DFT results

Q: What does r2SCAN meta-GGA give for crystalline Nb3WC4 on amorphous Al2O3 with 2 O/nm² between them (remark: a learned potential made the glass)?
A: The Φ<sub>m</sub>,vac (separated metal slab) is 5.390 eV and the unrelaxed work of separation is 2.156 J/m2.